Calculated properties

Q: What does TASK give for missing O atom with F added, near the boundary of amorphous Al₂O₃ on amorphous SiO₂ (depth in a-Al₂O₃ = 5.2 Å, relative to interface 1) (remark: one site in one model; a metastable level in HSE06; the glass itself may hold the carrier; includes a wider rearrangement of the stack; the same calculation in HSE06 missed its lab check)?
A: The thermodynamic transition level ε(+1/0) relative to the valence band maximum of amorphous Al₂O₃ is 5.37 eV.